Calculated properties

Calculations on the α-MoSi2(100) surface (8.0 Å thick film) with DFT (PBEsol) yield a density of states within about 0.2 eV of the Fermi level of 0.575 states/eV per atom.

Calculations on the (001) surface of Al2Cu [C2/m] (13.5 Å film) with r2SCAN+rVV10 yield a density of states within about 0.2 eV of the Fermi level of 0.298 states/eV per atom.

Calculations on a (001) surface slab of VO2 (t ≈ 7 Å, outermost V atoms replaced with Mn) with DFT-LDA yield a density of states within about 0.2 eV of the Fermi level of 0.305 states/eV per atom, a spin polarisation near the Fermi level of 58.07 % and a largest spin moment on one atom of 3.481 μB.

With rev-vdW-DF2, we obtain for the NbHfC2(11-20) surface [R-3m] (6.4 Å thick film) a density of states within about 0.2 eV of the Fermi level of 0.421 states/eV per atom.

Calculations on Pd2CoHf3Ge3 [Amm2] with DFT-LDA yield a density of states within about 0.2 eV of the Fermi level of 0.591 states/eV per atom.

With r2SCAN meta-GGA, we obtain for Pt2SnSi [Pmn21] a density of states within about 0.2 eV of the Fermi level of 0.265 states/eV per atom.

With vdW-DF-cx, we obtain for a nanosheet of Nb2InScS4Se4 [Cm] (1-layer-thick film) a density of states within about 0.2 eV of the Fermi level of 0.183 states/eV per atom.

Calculations on the (11-20) surface of Li2Si [R-3m] (4.3 Å film) with PBE+D3(BJ) yield a density of states within about 0.2 eV of the Fermi level of 0.259 states/eV per atom.

With DFT (PBE), we obtain for the B1 HfN(001) surface (6.8 Å thick film) a density of states within about 0.2 eV of the Fermi level of 0.311 states/eV per atom.

With WC, we obtain for the Ni4CoFe5(110) surface [P2/m] (8.5 Å thick film) a density of states within about 0.2 eV of the Fermi level of 0.938 states/eV per atom, a spin polarisation near the Fermi level of -57.23 % and a largest spin moment on one atom of 3.098 μB.

With DFT (PBEsol), we obtain for a (11-20) film of Li (about 8 Å thick, with Ag for the outermost Li) a density of states within about 0.2 eV of the Fermi level of 0.338 states/eV per atom.

Calculations on the AlCrMo(110) surface [I4mm] (4.3 Å thick film) with DFT (PBEsol) (remark: doubtful) yield a density of states within about 0.2 eV of the Fermi level of 1.120 states/eV per atom.